{"formula": "CuAsP", "sg": "P2_1/c", "xc": "r2SCAN", "electrons per atom (filled shells, P 3p)": 3.4, "band centre from the valence band top (filled shells, P 3p) [eV]": -4.83}
{"formula": "Ti2RuPdSb2", "sg": "I-42d", "xc": "r2SCAN", "electrons per atom (filled shells, Ti 3d)": 2.8, "band centre from the valence band top (filled shells, Ti 3d) [eV]": -1.60, "electrons per atom (filled shells, Ru 4d)": 7.6, "band centre from the valence band top (filled shells, Ru 4d) [eV]": -2.25, "electrons per atom (filled shells, Pd 4d)": 9.2, "band centre from the valence band top (filled shells, Pd 4d) [eV]": -4.13}
{"formula": "Zr6RuZn", "sg": "I4/mmm", "xc": "r2SCAN", "electrons per atom (filled shells, Zr 4d)": 3.1, "band centre from the Fermi level (filled shells, Zr 4d) [eV]": -1.65, "electrons per atom (filled shells, Ru 4d)": 7.4, "band centre from the Fermi level (filled shells, Ru 4d) [eV]": -2.57, "electrons per atom (filled shells, Zn 3d)": 9.9, "band centre from the Fermi level (filled shells, Zn 3d) [eV]": -7.62}
{"formula": "YNi5Zn7", "sg": "Imm2", "xc": "r2SCAN", "electrons per atom (filled shells, Y 4d)": 2.6, "band centre from the Fermi level (filled shells, Y 4d) [eV]": -2.79, "electrons per atom (filled shells, Ni 3d)": 9.0, "band centre from the Fermi level (filled shells, Ni 3d) [eV]": -1.84, "electrons per atom (filled shells, Zn 3d)": 10, "band centre from the Fermi level (filled shells, Zn 3d) [eV]": -7.50}
{"formula": "Rb3CaPb2F9", "sg": "P-3m1", "xc": "r2SCAN", "electrons per atom (filled shells, F 2p)": 5.7, "band centre from the valence band top (filled shells, F 2p) [eV]": -3.35}
{"formula": "CdVO3", "sg": "Pnma", "xc": "r²SCAN+U", "electrons per atom (filled shells, Cd 4d)": 9.9, "band centre from the valence band top (filled shells, Cd 4d) [eV]": -7.73, "electrons per atom (filled shells, V 3d)": 3.0, "band centre from the valence band top (filled shells, V 3d) [eV]": -3.69, "electrons per atom (filled shells, O 2p)": 5.0, "band centre from the valence band top (filled shells, O 2p) [eV]": -4.04}
{"formula": "Y5CuBi3", "sg": "P-62m", "xc": "r²SCAN+rVV10", "electrons per atom (filled shells, Bi 6p)": 3.7, "band centre from the Fermi level (filled shells, Bi 6p) [eV]": -3.10}
{"formula": "SrRhSn", "sg": "P4/nmm", "xc": "r²SCAN+rVV10", "electrons per atom (filled shells, Rh 4d)": 8.5, "band centre from the Fermi level (filled shells, Rh 4d) [eV]": -2.57, "electrons per atom (filled shells, Sn 5s)": 1.5, "band centre from the Fermi level (filled shells, Sn 5s) [eV]": -7.84, "electrons per atom (filled shells, Sn 5p)": 3.2, "band centre from the Fermi level (filled shells, Sn 5p) [eV]": -2.71}